Within HSE06+SOC, electrons as charge carriers in NaGeTaO₅ (C2/c) is found to have a thermopower S with 1e+18 carriers/cm³ at 900 K of -633 μV/K, a thermopower S with 1e+19 carriers/cm³ at 900 K of -436 μV/K, a thermopower S with 1e+20 carriers/cm³ at 900 K of -249 μV/K and a thermopower S with 1e+21 carriers/cm³ at 900 K of -112 μV/K.
Electrons as charge carriers in HgF₂ (Fm3̄m) was studied in HSE06+SOC, where its thermopower S with 1e+18 carriers/cm³ at 900 K equals -501 μV/K, its thermopower S with 1e+19 carriers/cm³ at 900 K equals -305 μV/K and its thermopower S with 1e+20 carriers/cm³ at 900 K equals -130 μV/K.